First-principles data

Crystal & Symmetry & Case & Functional & Remark & Smallest-magnitude principal value of the ²⁹Si hyperfine tensor [MHz] & Middle principal silicon-29 HFC value by magnitude [MHz] & Silicon-29 hyperfine interaction along the principal axis of strongest coupling [MHz] \\
\hline
3C-SiC & F-43m & B on C's site next to B on Si's site, 3C polytype, charge +1, spin 1/2, about Cs symmetry, nucleus: Si with 3 C at 1.85 to 1.88 Å and 1 B at 1.99 Å, 1.99 Å from the atom with the most spin, mean of 2 alike & HSE & probably depends on the cell's size; the isotropic part lacks core polarization & -14.4 & 23.2 & 24.6 \\